CaAg<sub>2</sub>GeSe<sub>4</sub> [I-42m]; HSE06; theoretical direct band gap 1.78 eV
KSbO3 [Pm-3m]; HSE06; theoretical direct band gap 1.67 eV; theoretical band gap with SOC 0.67 eV
TiV<sub>2</sub>O<sub>4</sub> [Fd-3m]; HSE06; theoretical direct band gap 2.26 eV; D<sub>calc</sub> 4.64 g cm⁻³; signed distance to the hull of all other phases (positive above) -10 meV/atom
ZnInS2 [P-3m1]; HSE06; theoretical direct band gap 2.19 eV
CuZn<sub>2</sub>GaTe<sub>4</sub> [I-42m]; HSE06; theoretical direct band gap 1.70 eV
Y2MnIrO6 [P21/c]; HSE06; theoretical direct band gap 2.07 eV; D<sub>calc</sub> 7.68 g cm⁻³; signed distance to the hull of all other phases (positive above) 52 meV/atom
ScGeH<sub>3</sub>CO<sub>3</sub> [R-3]; HSE06; theoretical direct band gap 6.00 eV
GdLuO<sub>3</sub> [R-3]; HSE06; theoretical direct band gap 5.82 eV
CaY<sub>2</sub>MgAl<sub>2</sub>Hf<sub>2</sub>O<sub>12</sub> [I-42d]; HSE06; theoretical direct band gap 6.62 eV
LiLu<sub>2</sub>CuSe<sub>4</sub> [Pm]; HSE06; theoretical direct band gap 2.40 eV; theoretical band gap with SOC 2.04 eV
CuAu-ordered GaAlAs2 [P-4m2]; HSE06; theoretical direct band gap 1.92 eV
Sc<sub>2</sub>Al<sub>2</sub>C<sub>3</sub> [R-3m]; HSE06; theoretical direct band gap 1.36 eV; D<sub>calc</sub> 3.56 g cm⁻³; signed distance to the hull of all other phases (positive above) -45 meV/atom